Calculated properties

## free-standing 2H-WS2 monolayer with Pd at the W site
HSE06 results
remark: a hybrid suits the metal reservoir poorly; not checked against measurements
neutral formation energy relative to fcc Pd and bcc W: 5.14 eV

## F on S's site in free-standing monolayer 1T-HfS2
r²SCAN+rVV10 results
remark: depends on the cell's size; not checked against measurements
neutral formation energy from F2 gas and α-S: -2.00 eV

## Sn on S's site in free-standing monolayer SnS (puckered)
HSE06 results
remark: not checked against measurements
formation energy when neutral (from α-Sn and α-S): 2.66 eV
defect formation energy in the neutral charge state, Sn-rich limit: 1.84 eV
defect formation energy in the neutral charge state, S-rich limit: 3.48 eV

## Zr on W's site beside an adatom of H in free-standing monolayer 2H-WSe2
HSE06 results
remark: the same atoms are lower as another defect; not checked against measurements
formation energy when neutral (from hcp Zr, H2 gas and bcc W): -0.56 eV

## free-standing 2H-MoTe2 monolayer with Pt at the Mo site
rev-vdW-DF2 results
remark: a lower bound, as the guest's own compounds aren't counted; not checked against measurements
E_form of the neutral defect, Mo-rich, Pt reference: fcc bulk: 2.14 eV
E_form of the neutral defect, Te-rich, Pt reference: fcc bulk: 1.61 eV

## free-standing 2H-MoSe2 monolayer with Sc at the Mo site
rev-vdW-DF2 results
remark: not checked against measurements
defect formation energy in the neutral charge state, with chemical potentials set by hcp Sc and bcc Mo: 0.05 eV

## NH2 on S's site in free-standing monolayer 2H-MoS2
HSE06 results
remark: not checked against measurements
formation energy when neutral (from N2 gas, H2 gas and α-S): 1.45 eV

## Ni on Se's site in free-standing monolayer InSe
r²SCAN+rVV10 results
remark: the same atoms are lower as another defect; not checked against measurements
formation energy when neutral (from fcc Ni and solid Se): 3.74 eV

## Sb on Ge's site in free-standing monolayer GeSe (puckered)
r²SCAN+rVV10 results
remark: not checked against measurements
formation energy when neutral (from solid Sb and diamond-structure Ge): 0.90 eV

## extra Au atom on the surface of free-standing puckered monolayer SnSe
rev-vdW-DF2 results
remark: not checked against measurements
uncharged-defect formation energy (μ_Au from bulk fcc Au): 1.70 eV

## N on S's site in free-standing monolayer 1T-ZrS2
rev-vdW-DF2 results
remark: depends on the cell's size; a lower bound, as the guest's own compounds aren't counted; not checked against measurements
E^f(q = 0) at the Zr-rich limit, N chemical potential set by gaseous N2: -0.92 eV
E^f(q = 0) at the S-rich limit, N chemical potential set by gaseous N2: 1.43 eV

## gallium atom replacing tin in a free-standing 1T-SnSe2 monolayer
rev-vdW-DF2 results
remark: a carrier spreads over the cell; a lower bound, as the guest's own compounds aren't counted; not checked against measurements
formation energy of the neutral defect (Sn-rich, Ga from solid Ga): 0.70 eV
formation energy of the neutral defect (Se-rich, Ga from solid Ga): -0.11 eV

## an adatom of In on free-standing monolayer h-BN
HSE06 results
remark: lacks dispersion, which matters here; not checked against measurements
E^f[X^0] with μ_In fixed at bulk elemental In: 2.25 eV

## H_Se defect in a free-standing GaSe monolayer
r²SCAN+rVV10 results
remark: not checked against measurements
E^f[D^0] with H2 gas and solid Se as reservoirs: 3.19 eV

## extra F atom on the surface of free-standing pentagonal monolayer PdS2
rev-vdW-DF2 results
remark: not checked against measurements
formation energy of the neutral defect relative to gas-phase F2: -1.00 eV

## an adatom of H on free-standing monolayer 1T-ZrSe2
rev-vdW-DF2 results
remark: depends on the cell's size; not checked against measurements
formation energy of the neutral defect relative to gas-phase H2: 0.79 eV

## monolayer phosphorene (free-standing) containing Ti_P
rev-vdW-DF2 results
remark: not checked against measurements
formation energy when neutral (from hcp Ti and black P): 0.11 eV
formation energy when neutral (with P from the monolayer itself and the rest from the elements): 0.21 eV

## O on Sb's site in free-standing monolayer antimonene (buckled honeycomb)
r²SCAN+rVV10 results
remark: depends on the cell's size; not checked against measurements
E^f[D^0] with O2 gas and solid Sb as reservoirs: -0.63 eV
formation energy when neutral (with Sb from the monolayer itself and the rest from the elements): -0.44 eV

## germanium atom replacing selenium in a free-standing 1T-PtSe2 monolayer
rev-vdW-DF2 results
remark: not checked against measurements
formation energy when neutral (from diamond-structure Ge and solid Se): 1.04 eV

## aluminum atom replacing tin in a free-standing 1T-SnS2 monolayer
rev-vdW-DF2 results
remark: a carrier spreads over the cell; its spin or shape changed in this method; not checked against measurements
formation energy when neutral (from fcc Al and α-Sn): -0.36 eV

## interstitial Mo inside the layer of free-standing Janus 2H-MoSSe monolayer
rev-vdW-DF2 results
remark: the same atoms are lower as another defect; not checked against measurements
E_form (neutral, bcc Mo reference): 4.40 eV